With PBEsol ΔSCF on r²SCAN+rVV10 geometries, we obtain for an O atom (in C6H15O3Si; bonded to C and Si) of reacted Si(OEt)4 (split into C6H15O3Si (on Al and Ru) and C2H5O (on Al and Ru)) on pristine RuAl(110) (surface coverage 1.00 nm⁻²) (remark: its lab check passed, but had no case like this; other products may be lower; the hole is probably overscreened in this small cell) a core-level O 1s binding energy (from the Fermi level, calibrated to one measured line) of 532.16 eV.

With PBE0-D3(BJ) on r²SCAN+rVV10 geometries, we obtain for the reaction Hf-O + HCl → Hf-Cl + H-O of one molecule with one Hf-O bond in amorphous HfO2 (at one 2.12 Å bond picked as typical, with the attacked Hf bonded to 6 O, and the leaving O to 4 Hf at angles of 89°, 102° and 137° to the bond) (remark: a learned potential made the glass) a calculated gap of the cell at Γ (before the molecule comes) of 6.33 eV.